TlGeF2Br (space group P21/m), sheet, 2 layers; hybrid DFT (HSE06); ionization energy: 6.36 eV
ZrSnS$_2$Se$_2$ (space group Pmn2$_1$), ultrathin sheet, 1 layer; r²SCAN+D3(BJ); ionization energy: 6.55 eV
HfSe$_2$, Te$_{Se}$ center in a sheet, 1 in 32; r²SCAN+D3(BJ); ionization energy: 5.84 eV
HgZn$_4$Te$_5$ (space group Imm2), (1 0 0) surface, 6.5 Å film; HSE03; ionization energy: 5.58 eV